r²SCAN+rVV10 predicts that Rb2LaNb2O7Cl in P4/mmm has a compression modulus of 65 GPa. DFT (r2SCAN) gives Ca2Ir2Ge in C2/c (no spin) a compression modulus of 100 GPa.